Computed values

According to HSE06 on r2SCAN geometries, a Ga atom (neighbours O at 1.79, 1.80 and 1.87 Å; nearest metal Zn at 2.87 Å; 1.6 Å from the defect) with the most spin in its sphere at an O vacancy (charge +1; the missing O was bonded to 2 In, 1 Ga and 1 Zn; nearest metals Ga at 1.6 Å, Zn at 2.0 Å, In at 2.1 Å, In at 2.5 Å and Zn at 3.3 Å) in amorphous InGaZnO4 cooled from the melt at 3 K/ps (remark: a learned potential made the glass; this form is never the stable one in HSE06) has a local s spin magnetization inside the PAW sphere of 0.031 electrons, a p spin population ρ_p inside the atom's PAW sphere of 0.074 electrons and a d spin density integrated over the atom's PAW sphere of 0.016 electrons.